Fm-3m Ir(100) on I4/mmm Ba2ZnN2(001), fit 2 / r2SCAN+rVV10 (remark: this method failed a lab check: work of separation) / work per unit area to separate the interface into two free surfaces 1.46 J/m^2